Computed values

Task: estimate the PBEsol result for Sn$_5$SiGe$_6$ (No. 156) (-1% biaxial strain in the (11-20) plane).
Answer: average in-plane stress (tensile positive) -1.158 GPa